First-principles data

Ba₂Sn₃Bi₂ (C2/m, monoclinic) by r2SCAN+rVV10 → average Ba Bader charge 1.24 e, average Sn Bader charge -0.35 e, average Bi Bader charge -0.71 e
post-aragonite strontium carbonate by DFT (r2SCAN) → average Sr Bader charge 1.69 e, average C Bader charge 2.33 e, average O Bader charge -1.34 e
C₁₂H₇BrCl₂O₃S (P-1, triclinic) by r2SCAN+rVV10 → average C Bader charge 0.04 e, average H Bader charge 0.11 e, average O Bader charge -1.32 e, average S Bader charge 3.20 e, average Br Bader charge -0.05 e, average Cl Bader charge -0.22 e
FePd₈Pt₂ (C2/m, monoclinic) by DFT (r2SCAN) → average Fe Bader charge 0.89 e, average Pd Bader charge -0.06 e, average Pt Bader charge -0.19 e
V5O12 (P1) by r2SCAN+U → average V Bader charge 2.32 e, average O Bader charge -0.97 e
V₁₂MoAl₃ (Pmmm, orthorhombic) by DFT (r2SCAN) → average V Bader charge 0.21 e, average Mo Bader charge -1.41 e, average Al Bader charge -0.38 e
K₂ZrGe₂O₇ (C2/c, monoclinic) by DFT (r2SCAN) → average K Bader charge 0.87 e, average Zr Bader charge 2.75 e, average Ge Bader charge 2.46 e, average O Bader charge -1.34 e
RuO4 (P-43n) by r2SCAN+rVV10 → average Ru Bader charge 2.45 e, average O Bader charge -0.61 e
ScVCu₄Zn₂ (P4/mmm, tetragonal) by DFT (r2SCAN) → average Sc Bader charge 1.54 e, average V Bader charge 1.03 e, average Cu Bader charge -0.59 e, average Zn Bader charge -0.10 e
BaPt₅Ga₂ (Immm, orthorhombic) by DFT (r2SCAN) → average Ba Bader charge 1.33 e, average Pt Bader charge -0.57 e, average Ga Bader charge 0.76 e
CrCu₅Ga₂ (P4/mmm, tetragonal) by DFT (r2SCAN) → average Cr Bader charge 0.71 e, average Cu Bader charge -0.17 e, average Ga Bader charge 0.08 e
C₈H₉NO₆ (Pc, monoclinic) by r2SCAN+rVV10 → average C Bader charge 0.71 e, average H Bader charge 0.35 e, average O Bader charge -1.24 e, average N Bader charge -1.37 e
Ba₂Ag₂Al₃ (C2/m, monoclinic) by DFT (r2SCAN) → average Ba Bader charge 1.21 e, average Ag Bader charge -1.29 e, average Al Bader charge 0.05 e
Zr5Ga2Sb2 (Cmce) by DFT (r2SCAN) → average Zr Bader charge 1.27 e, average Ga Bader charge -1.57 e, average Sb Bader charge -1.60 e
Mg₂Rh₃Sb (Cmmm, orthorhombic) by DFT (r2SCAN) → average Mg Bader charge 1.60 e, average Rh Bader charge -1.21 e, average Sb Bader charge 0.44 e
Ca2ZnGa3 (Cm) by DFT (r2SCAN) → average Ca Bader charge 1.34 e, average Zn Bader charge -0.50 e, average Ga Bader charge -0.73 e